DFT results

| compound | symmetry | case | theory | remark | result |
|---|---|---|---|---|---|
| TiSi | Pnma | free-standing 1.25 nm thick (001) film, 20 atomic layers, both faces Si/Ti-terminated and cut 1.13 Å above the next Si/Ti layer, 300 K, current along [010] | PBEsol on rescaled r2SCAN geometries | not checked against measurements | ballistic conductance per width (Fermi level shifted by -0.2 eV) 6.55 G₀/nm; ballistic conductance per width (Fermi level shifted by -0.1 eV) 5.93 G₀/nm; ballistic conductance per width (Fermi level shifted by +0.1 eV) 5.09 G₀/nm; ballistic conductance per width (Fermi level shifted by +0.2 eV) 4.97 G₀/nm |
| Ir | Fm-3m | free-standing 0.77 nm thick (100) film, 4 atomic layers, 300 K, current along [001] | PBEsol + non-self-consistent spin-orbit coupling on rescaled r2SCAN geometries | not checked against measurements | ballistic conductance per width 18.2 G₀/nm; ballistic conductance per cross-sectional area 1.84 ×10¹⁵ S/m²; ratio to the bulk's ballistic conductance per area 0.945; ratio to the bulk's conductivity (at the same constant relaxation time) 0.617 |
| MoP | No. 187 | suspended (0001)-oriented film, 1.11 nm in thickness,, 7-atomic-layer slab, Mo termination on both surfaces, ordered O overlayer adsorbed on the upper one at a coverage of 5.5 atoms/nm², 300 K, current ∥ [1$\bar{1}$00] | DFT-r2SCAN | not checked against measurements | ballistic conductance per width 7.33 G₀/nm; ballistic conductance per cross-sectional area 0.510 ×10¹⁵ S/m²; ratio to the bulk's ballistic conductance per area 0.860; ratio to the bulk's conductivity (at the same constant relaxation time) 0.392; ratio to the clean film's ballistic conductance (along the same crystal direction) 0.883 |
| Rh | No. 225 | suspended (111)-oriented film, 1.32 nm in thickness,, 6-monolayer film, J ∥ [10$\bar{1}$], 300 K | PBEsol + non-self-consistent spin-orbit coupling on rescaled r2SCAN geometries | not checked against measurements; functionals differ widely on its moments | ballistic conductance per width (Fermi level shifted by -0.2 eV) 34.1 G₀/nm; ballistic conductance per width (Fermi level shifted by -0.1 eV) 33.5 G₀/nm; ballistic conductance per width (Fermi level shifted by +0.1 eV) 30.6 G₀/nm; ballistic conductance per width (Fermi level shifted by +0.2 eV) 29.7 G₀/nm |
| Au | No. 225 | suspended (100)-oriented film, 1.86 nm in thickness,, 9-monolayer film, J ∥ [011], 300 K | RPBE on rescaled r2SCAN geometries | not checked against measurements | ballistic conductance per width 20.6 G₀/nm; ballistic conductance per cross-sectional area 0.846 ×10¹⁵ S/m²; ratio to the bulk's ballistic conductance per area 0.969; ratio to the bulk's conductivity (at the same constant relaxation time) 0.911 |
| AlRu | No. 221 | suspended (110)-oriented film, 1.9 nm in thickness,, 9 layers of atoms, upper face decorated with ordered oxygen adatoms (7.9 nm⁻²), J ∥ [001], T = 300 K | PBEsol on rescaled r2SCAN geometries | not checked against measurements; functionals differ widely on its moments | ballistic conductance per width 28.8 G₀/nm; ballistic conductance per cross-sectional area 1.18 ×10¹⁵ S/m²; ratio to the bulk's ballistic conductance per area 0.919; ratio to the bulk's conductivity (at the same constant relaxation time) 0.685; ratio to the clean film's ballistic conductance (along the same crystal direction) 0.959 |
| NiSi | No. 62 | suspended (100)-oriented film, 0.77 nm in thickness,, atomic layers: 12, termination: Si on Ni (both faces), unrelaxed first interlayer spacing: 0.87 Å, temperature: 300 K, current direction: [001] | RPBE on rescaled r2SCAN geometries | not checked against measurements | ballistic conductance per width 3.86 G₀/nm; ballistic conductance per cross-sectional area 0.384 ×10¹⁵ S/m²; ratio to the bulk's ballistic conductance per area 0.783; ratio to the bulk's conductivity (at the same constant relaxation time) 0.286 |
| Mo | Im-3m | free-standing 0.73 nm thick (111) film, 8 atomic layers, with 5.8 F atoms/nm² adsorbed in an ordered layer on the top face, 300 K, current along [1-21] | RPBE on rescaled r2SCAN geometries | not checked against measurements | ballistic conductance per width (Fermi level shifted by -0.2 eV) 5.41 G₀/nm; ballistic conductance per width (Fermi level shifted by -0.1 eV) 6.04 G₀/nm; ballistic conductance per width (Fermi level shifted by +0.1 eV) 5.12 G₀/nm; ballistic conductance per width (Fermi level shifted by +0.2 eV) 3.10 G₀/nm |
| Ta | No. 229 | suspended (110)-oriented film, 1.17 nm in thickness,, 5-monolayer film, J ∥ [1$\bar{1}$$\bar{1}$], 300 K | RPBE on rescaled r2SCAN geometries | not checked against measurements | ballistic conductance per width (Fermi level shifted by -0.2 eV) 22.5 G₀/nm; ballistic conductance per width (Fermi level shifted by -0.1 eV) 20.3 G₀/nm; ballistic conductance per width (Fermi level shifted by +0.1 eV) 18.9 G₀/nm; ballistic conductance per width (Fermi level shifted by +0.2 eV) 19.2 G₀/nm |
| AlRh | No. 221 | suspended (110)-oriented film, 2.32 nm in thickness,, 11-monolayer film, J ∥ [001], 300 K | PBEsol on rescaled r2SCAN geometries | not checked against measurements | ballistic conductance per width 15.4 G₀/nm; ballistic conductance per cross-sectional area 0.515 ×10¹⁵ S/m²; ratio to the bulk's ballistic conductance per area 1.07; ratio to the bulk's conductivity (at the same constant relaxation time) 0.892 |
| NbAs | I41md | free-standing 1.77 nm thick (001) film, 12 atomic layers, unlike faces with the top one Nb-terminated, with 8.3 N atoms/nm² adsorbed in an ordered layer on the top face, 300 K, current along the more conductive in-plane <100> axis | PBEsol + non-self-consistent spin-orbit coupling on rescaled r2SCAN geometries | not checked against measurements | ballistic conductance per width 7.41 G₀/nm; ballistic conductance per cross-sectional area 0.327 ×10¹⁵ S/m²; ratio to the bulk's ballistic conductance per area 7.05; ratio to the bulk's conductivity (at the same constant relaxation time) 5.87 |
| W | No. 229 | suspended (111)-oriented film, 0.46 nm in thickness,, 5-monolayer film, J ∥ [1$\bar{2}$1], 300 K | DFT-r2SCAN | not checked against measurements; very sensitive to the Fermi level | ballistic conductance per width 2.13 G₀/nm; ballistic conductance per cross-sectional area 0.361 ×10¹⁵ S/m²; ratio to the bulk's ballistic conductance per area 0.437; ratio to the bulk's conductivity (at the same constant relaxation time) 0.182 |
| AlNi | No. 221 | suspended (110)-oriented film, 1.21 nm in thickness,, 6 layers of atoms, upper face decorated with ordered fluorine adatoms (8.6 nm⁻²), J ∥ [1$\bar{1}$0], T = 300 K | DFT-r2SCAN | not checked against measurements | ballistic conductance per width 14.4 G₀/nm; ballistic conductance per cross-sectional area 0.917 ×10¹⁵ S/m²; ratio to the bulk's ballistic conductance per area 0.892; ratio to the bulk's conductivity (at the same constant relaxation time) 0.676; ratio to the clean film's ballistic conductance (along the same crystal direction) 1.05 |
| WSi2 | I4/mmm | free-standing 1.19 nm thick (101) film, 12 atomic layers, both faces Si-terminated and cut 0.99 Å above the next W layer, 300 K, current along [010] | PBEsol on rescaled r2SCAN geometries | not checked against measurements | ballistic conductance per width 8.19 G₀/nm; ballistic conductance per cross-sectional area 0.535 ×10¹⁵ S/m²; ratio to the bulk's ballistic conductance per area 3.94; ratio to the bulk's conductivity (at the same constant relaxation time) 2.21 |
| IrAl | Pm-3m | free-standing 0.45 nm thick (100) film, 3 atomic layers, both faces Al-terminated, 300 K, current along [010] | PBEsol on rescaled r2SCAN geometries | not checked against measurements | ballistic conductance per width 6.06 G₀/nm; ballistic conductance per cross-sectional area 1.05 ×10¹⁵ S/m²; ratio to the bulk's ballistic conductance per area 3.05; ratio to the bulk's conductivity (at the same constant relaxation time) 1.96 |
| CoSi$_{2}$ | No. 225 | suspended (111)-oriented film, 3.07 nm in thickness,, 30 atomic layers, Si termination top and bottom, bulk-truncated d$_{12}$(Si–Co) = 0.77 Å, ordered H adatoms (8.2 nm⁻²) on the top face only, 300 K, I ∥ [10$\bar{1}$] | DFT-r2SCAN | not checked against measurements | ballistic conductance per width 27.4 G₀/nm; ballistic conductance per cross-sectional area 0.693 ×10¹⁵ S/m²; ratio to the bulk's ballistic conductance per area 0.868; ratio to the bulk's conductivity (at the same constant relaxation time) 0.726; ratio to the clean film's ballistic conductance (along the same crystal direction) 0.916 |
| Ru | No. 194 | suspended (0001)-oriented film, 1.71 nm in thickness,, 8 layers of atoms, upper face decorated with ordered fluorine adatoms (7.9 nm⁻²), J ∥ [1$\bar{1}$00], T = 300 K | PBEsol on rescaled r2SCAN geometries | not checked against measurements | ballistic conductance per width (Fermi level shifted by -0.2 eV) 30.4 G₀/nm; ballistic conductance per width (Fermi level shifted by -0.1 eV) 30.6 G₀/nm; ballistic conductance per width (Fermi level shifted by +0.1 eV) 30.4 G₀/nm; ballistic conductance per width (Fermi level shifted by +0.2 eV) 31.7 G₀/nm |
| MoSi$_{2}$ | No. 139 | suspended (001)-oriented film, 0.78 nm in thickness,, atomic layers: 6, termination: Si on Mo (both faces), unrelaxed first interlayer spacing: 1.29 Å, temperature: 300 K, current direction: [110] | RPBE on rescaled r2SCAN geometries | not checked against measurements; very sensitive to the Fermi level | ballistic conductance per width 3.51 G₀/nm; ballistic conductance per cross-sectional area 0.345 ×10¹⁵ S/m²; ratio to the bulk's ballistic conductance per area 2.98; ratio to the bulk's conductivity (at the same constant relaxation time) 2.29 |
| ZrN | Fm-3m | free-standing 1.19 nm thick (111) film, 9 atomic layers, both faces Zr-terminated, 300 K, current along [10-1] | RPBE on rescaled r2SCAN geometries | not checked against measurements | ballistic conductance per width 8.58 G₀/nm; ballistic conductance per cross-sectional area 0.555 ×10¹⁵ S/m²; ratio to the bulk's ballistic conductance per area 0.498; ratio to the bulk's conductivity (at the same constant relaxation time) 0.196; share of the ballistic conductance in the majority spin channel 40 % |
| Cu | Fm-3m | free-standing 0.51 nm thick (110) film, 4 atomic layers, 300 K, current along [001] | PBEsol on rescaled r2SCAN geometries | not checked against measurements | ballistic conductance per width 7.53 G₀/nm; ballistic conductance per cross-sectional area 1.16 ×10¹⁵ S/m²; ratio to the bulk's ballistic conductance per area 1.04; ratio to the bulk's conductivity (at the same constant relaxation time) 0.906 |
| TiAl | P4/mmm | free-standing 0.69 nm thick (111) film, indices of the four-atom cell, 3 atomic layers, 300 K, current along [1-10] | RPBE on rescaled r2SCAN geometries | not checked against measurements; functionals differ widely on its moments | ballistic conductance per width 5.11 G₀/nm; ballistic conductance per cross-sectional area 0.564 ×10¹⁵ S/m²; ratio to the bulk's ballistic conductance per area 0.670; ratio to the bulk's conductivity (at the same constant relaxation time) 0.423; share of the ballistic conductance in the majority spin channel 41 % |
| Ag | No. 225 | suspended (111)-oriented film, 3.08 nm in thickness,, 13-monolayer film, J ∥ [10$\bar{1}$], 300 K | PBEsol + non-self-consistent spin-orbit coupling on rescaled r2SCAN geometries | not checked against measurements | ballistic conductance per width 36.0 G₀/nm; ballistic conductance per cross-sectional area 0.918 ×10¹⁵ S/m²; ratio to the bulk's ballistic conductance per area 0.992; ratio to the bulk's conductivity (at the same constant relaxation time) 0.939 |
| Pt | No. 225 | suspended (111)-oriented film, 1.81 nm in thickness,, 8-monolayer film, J ∥ [1$\bar{2}$1], 300 K | RPBE on rescaled PBEsol geometries | not checked against measurements | ballistic conductance per width 40.5 G₀/nm; ballistic conductance per cross-sectional area 1.70 ×10¹⁵ S/m²; ratio to the bulk's ballistic conductance per area 0.833; ratio to the bulk's conductivity (at the same constant relaxation time) 0.695 |
| TaAs | No. 109 | suspended (112)-oriented film, 0.67 nm in thickness,, 6 atomic layers thick, inequivalent surfaces, Ta termination on top, current in the [1$\bar{1}$0] direction at 300 K | RPBE on rescaled r2SCAN geometries | not checked against measurements; functionals differ widely on its moments | ballistic conductance per width (Fermi level shifted by -0.2 eV) 2.47 G₀/nm; ballistic conductance per width (Fermi level shifted by -0.1 eV) 2.57 G₀/nm; ballistic conductance per width (Fermi level shifted by +0.1 eV) 2.44 G₀/nm; ballistic conductance per width (Fermi level shifted by +0.2 eV) 2.82 G₀/nm |